{"compound": "bare C54-TiSi2(001)", "system": "surface Ti atom (bonded to 7 Si, and to C and Co of the adsorbate; 0.1 Å below the adsorbate-free surface's top heavy atom) beside intact adsorbed CoCp(CO)2, coverage 0.64 per nm²", "method": "RPBE ΔSCF on r²SCAN+rVV10 geometries", "remark": "its lab check passed, but had no case like this; the thin slab distorts; the surface is metastable, as it has a lower form; its calibration, in a metal, may not carry over; at best metastable, as a reacted form is lower; a bond of the surface opens", "core-level Ti 2p3/2 binding energy (from the Fermi level, calibrated to one measured line) [eV]": 453.89}
{"compound": "clean TiN(100) surface", "system": "surface Ti atom (bonded to 5 N, and to N of the adsorbate; 0.1 Å below the adsorbate-free surface's top heavy atom) beside intact adsorbed NEt3, adsorption density 0.86 nm⁻²", "method": "RPBE ΔSCF on r²SCAN+rVV10 geometries", "remark": "its lab check passed, but had no case like this; its calibration, in a metal, may not carry over", "core-level Ti 2p3/2 binding energy (from the Fermi level, calibrated to one measured line) [eV]": 454.90}
{"compound": "amorphous ZrO2 film with TiN(001) top and bottom electrodes and 5.2 × 10¹⁴ cm⁻² of extra oxygen", "system": "Ti atom (bonded to 2 O at 1.86 to 2.00 Å and 5 N at 2.10 to 2.42 Å; bonded to the added O; in the electrode's outer plane) at interstitial O (1.9 Å into the amorphous ZrO2 from the electrode's outer plane) in a stack", "method": "r²SCAN ΔSCF", "remark": "atoms' shifts narrowly missed their lab check; one small model of the interface; includes a wider rearrangement of the stack", "core-level Ti 2p3/2 binding energy (from the Fermi level, calibrated to one measured line) [eV]": 456.20, "core-level Ti 2p binding-energy shift (relative to the mean line inside the electrode without the defect) [eV]": 1.12}
{"compound": "TiN(001)/m-HfO2(010)/TiN(001) (+3.7 O/nm²)", "system": "Ti atom (bonded to 1 H at 1.92 Å and 5 N at 1.99 to 2.16 Å; bonded to the added H; 2.1 Å into the electrode from the electrode's outer plane) at interstitial H (2.7 Å into the electrode from the electrode's outer plane) in a stack", "method": "LAK ΔSCF on r²SCAN geometries", "remark": "atoms' shifts narrowly missed their lab check; one small model of the interface", "core-level Ti 2p3/2 binding energy (from the Fermi level, calibrated to one measured line) [eV]": 454.74, "core-level Ti 2p binding-energy shift (relative to the mean line inside the electrode without the defect) [eV]": -0.09}
{"compound": "clean (101) face of TiO2 in the anatase structure", "system": "surface Ti atom (bonded to 5 O, and to N of the adsorbate; 0.4 Å below the adsorbate-free surface's top heavy atom) beside the adsorbed product of the step SiMe3(NMe2) → SiMe3* + NMe2*, adsorption density 0.86 nm⁻²", "method": "PBEsol ΔSCF on r²SCAN+rVV10 geometries", "remark": "its lab check passed, but had no case like this; its calibration, in a metal, may not carry over; the product may have lower forms; less sure for a transition metal in a compound", "core-level Ti 2p3/2 binding energy (from the vacuum level of the adsorbate-free surface, calibrated to one measured line) [eV]": 462.58}
{"compound": "o-phase Hf0.5Zr0.5O2 MIM stack (TiN(111) electrodes, O excess of 5.6 atoms nm⁻²)", "system": "Ti atom (bonded to 3 N at 2.08 to 2.12 Å, 1 H at 2.14 Å and 3 O at 2.20 to 2.44 Å; bonded to the added H; in the electrode's outer plane that the polarization points away from) at interstitial H (2.2 Å into the orthorhombic Hf0.5Zr0.5O2 from the electrode's outer plane that the polarization points away from) in a stack", "method": "LAK ΔSCF on r²SCAN geometries", "remark": "atoms' shifts narrowly missed their lab check; one small model of the interface; the oxide has a head-to-head domain wall", "core-level Ti 2p3/2 binding energy (from the Fermi level, calibrated to one measured line) [eV]": 454.98, "core-level Ti 2p binding-energy shift (relative to the mean line inside the electrode without the defect) [eV]": -0.04}
{"compound": "bare Ru(0001)", "system": "Ti atom (in Cl2Ti; bonded to 2 Cl, and to 4 Ru of the surface) of the adsorbed product of the step TiCl3* → TiCl2* + Cl* (earlier: TiCl4 dissociates at its bond to Cl), coverage 0.99 per nm²", "method": "r²SCAN ΔSCF on r²SCAN+rVV10 geometries", "remark": "its lab check passed, but had no case like this; its calibration, in a metal, may not carry over; the product may have lower forms; less sure for a transition metal in a compound", "core-level Ti 2p3/2 binding energy (from the Fermi level, calibrated to one measured line) [eV]": 454.26}